DFT results

DFT-r2SCAN predicts that Li₂CdSiSe₄ in #121 has an incompressibility of 39 GPa.